DFT results

* VWCr2 (#51): DFT-r2SCAN density 10.09 g/cm³, energy above competing phases 21 meV/atom, cohesive energy 4.92 eV/atom, states at Fermi level 0.44 per eV per atom